Simulation summary

Formula & Symmetry & Theory & Result \\
\hline
LiCu2O2 & Pnma & r2SCAN+U & Cu–O nearest-neighbor distance 1.86 Å; Li–O nearest-neighbor distance 2.05 Å \\
AuLiTe$_{2}$Tl$_{2}$ & #72 & r2SCAN+rVV10 & Li–Te nearest-neighbor distance 2.79 Å; Au–Te nearest-neighbor distance 2.88 Å; Tl–Te nearest-neighbor distance 3.34 Å \\